Simulation summary

When GeInSbSe (P3m1) is calculated with BEEF-vdW, the volume is 32.1 Å³/atom.

We ran DFT-PBEsol on BaGa (R-3m) and found that its volume is 37.4 Å³/atom.

We ran DFT-PBEsol on TiIrBi (F-43m) (remark: doubtful) and found that its mean electronic relative permittivity is 22.02, its mean lattice thermal conductivity at 300 K is 11.63 W/(m K), its mean lattice thermal conductivity at 300 K with a single isotope of each element is 11.74 W/(m K) and its long-wavelength refractive index (mean over directions) is 4.692.

We ran hybrid DFT (HSE06) on BiP3 (R3) and found that its computed band gap is 1.14 eV.

We ran DFT (r2SCAN) on Au2In2Sb (P-3m1) and found that its volume is 24.1 Å³/atom.

When TaNb3B3C (Cm) is calculated with DFT (r2SCAN), the mean distance from B to its 2 nearest neighbours is 1.862 Å and the mean distance from C to its 2 nearest neighbours is 1.854 Å.

We ran rev-vdW-DF2 on Hf3NbTa4Ge4 (Amm2) (remark: doubtful: it includes the strain energy of another functional's geometry) and found that its energy of formation is -0.52 eV/atom.

When Rb2ZrCl6 (P-3m1) is calculated with DFT (r2SCAN), the lowest optical phonon at the zone centre (negative if imaginary) is 28.05 cm⁻¹, the mean electronic relative permittivity is 2.895, the long-wavelength refractive index (mean over directions) is 1.702 and the birefringence (extraordinary less ordinary index) is -0.022.

We ran DFT (r2SCAN) on GaAl2N3 (P63mc) ((0001) biaxial strain, ε = -0.5%) and found that its volume is 10.7 Å³/atom.

We ran DFT (LDA) on NiIn2 (I4/mcm) and found that its density of states within about 0.4 eV of the Fermi level is 0.471 states/eV per atom.

We ran DFT-PBEsol on Co2Ni2GeTi (P4mm) (remark: doubtful: the cell is unstable against strain in DFT) and found that its elastic constant C11 is 196.5 GPa, its elastic constant C12 is 192.9 GPa, its elastic constant C13 is 192.6 GPa, its elastic constant C33 is 212.0 GPa and its elastic constant C44 is -161.6 GPa.

We ran HISS on Ca2SnSiAs4 (I-4) and found that its mean electron mass is 0.51 m_e.

When ordered PbS0.5Se0.5 (I41/amd) (at 2 GPa) is calculated with SevenNet-l3i5 (machine-learned potential), the volume is 27.5 Å³/atom.

When GaPTe2Se2 (P1) is calculated with DFT-PBEsol (remark: doubtful), the static permittivity is 19.5.

We ran r²SCAN+D3(BJ) on SrHfNb2O8 (P-3m1) and found that its volume is 16.8 Å³/atom.

We ran DFT-PBEsol on CsBrF2 (Pnnm) (at 8 GPa) and found that its computed smallest direct gap is 3.308 eV.